Simulation summary

RhIrGe4 (space group Fddd, #70) by MS1 -> average DOS within approximately ±0.4 eV of the Fermi level 0.386 states/eV per atom
HfCs2Br5I (space group I4mm, #107) by DFT-HSE06 -> computed energy band gap 3.89 eV